First-principles data

compound  symmetry  system  theory  remark  result
Ta2N  P-31m  beryllium diffusing by the vacancy mechanism, occupying the Ta lattice site, associated with a missing Ta atom  RPBE on r2SCAN geometries  the same calculation in r2SCAN missed its lab check  activation energy of diffusion at a fixed vacancy concentration 2.63 eV
third transition state in the aqueous cleavage of the Si-N bond of Si(NH2)2-NH in the ring Si(NH2)2NH(SiH2NH)3 (a cluster model of silicon nitride) by HF with H3O⁺  -  3 further explicit waters, etchant at 1 mol/L, its parts already together, associative path; at this point: 3 H transfers  B3LYP-D4/C-PCM  -  Si-N distance (bond to the leaving group) 1.786 Å; magnitude of the imaginary frequency 456 cm-1
amorphous In-Ga-Zn oxide (In:Ga:Zn = 2:1:2)  -  O atom (bonded to 2 In and 1 Zn; 2.61 Å from the defect) at interstitial H (charge -1; as H on metal; nearest metals Zn at 1.6 Å, In at 2.1 Å, In at 2.6 Å, In at 3.0 Å and In at 3.4 Å)  r2SCAN  such values missed their lab check; a learned potential made the glass; usually not the lowest form at this charge; the sign means little, as η is near 1  quadrupole coupling C_Q of ¹⁷O 5.51 MHz; field-gradient asymmetry η 0.92
Zn/W co-substituted Pca2₁ Hf0.5Zr0.5O2 (Zn on 3.12% of cation sites, W on 3.12% of cation sites)  -  0 GPa, Hf15Zr15ZnWO64 quasirandom supercell, single configuration  r2SCAN+rVV10  -  mean Bader charge of Zn 1.41 e; mean Bader charge of Hf 2.73 e; mean Bader charge of Zr 2.69 e; mean Bader charge of W 3.14 e; mean Bader charge of O -1.34 e
Mg at the Σ7 (0001) twist grain boundary in hcp Ru  -  substituting for Ru 1.1 Å from the boundary plane, one solute atom per 1.33 nm²  r2SCAN  this method missed its lab check  segregation energy from a substitutional site in bulk Ru (negative if bound) -0.62 eV
amorphous Ga-Zn oxide (Ga:Zn = 1:1)  -  Ga atom (bonded to 5 O; 2.76 Å from the defect) at interstitial H (charge +1; as a hydroxyl; nearest metals Ga at 2.3 Å, Zn at 2.4 Å, Zn at 2.5 Å, Ga at 2.7 Å and Ga at 2.8 Å)  LAK on r2SCAN geometries  such values missed their lab check; a learned potential made the glass  quadrupole coupling C_Q of ⁷¹Ga -20.0 MHz
hydroxylated bixbyite In2O3(111) surface with 3.4 bridging OH groups per nm²  -  C atom (in C4H10Ga; bonded to 2 H, C and Ga; C-C 1.53 Å, C-Ga 1.98 Å) of the adsorbed product of the step O-H* + GaEt3 → O-GaEt2* + C2H6, adsorption density 0.56 nm⁻²  r2SCAN ΔSCF on r2SCAN+rVV10 geometries  not checked against measurements; the product may have lower forms  core-level C 1s binding-energy shift (relative to C bonded to 2 H, C and Ga in gaseous GaEt3) -1.21 eV; initial-state part of the C 1s shift (relative to C bonded to 2 H, C and Ga in gaseous GaEt3) -0.29 eV; final-state (screening) part of the C 1s shift (relative to C bonded to 2 H, C and Ga in gaseous GaEt3) -0.92 eV
Al2O3/cation-terminated In0.5Ga0.5As(001)  -  Ga atom (bonded to 1 F at 1.79 Å, 1 O at 1.89 Å and 2 As at 2.45 to 2.54 Å; bonded to the added F; 0.6 Å into the In0.5Ga0.5As from the interface) at a Ga dangling bond (backed by two As and one O) with added F (charge 0; 0.1 Å into the In0.5Ga0.5As from the interface) in a stack  r2SCAN ΔSCF on HSE06 geometries  atoms' shifts narrowly missed their lab check; one small model of the interface; the alloy is an ordered stand-in  core-level Ga 2p binding-energy shift (relative to the same atom without the defect) 0.25 eV